At the r2SCAN+rVV10 level, Bi₂Sn₂Se₅ [C2/m, #12] shows a lowest optical phonon frequency of 40 cm^-1 and a maximum phonon frequency ω_max at Γ (with NAC) of 166 cm^-1.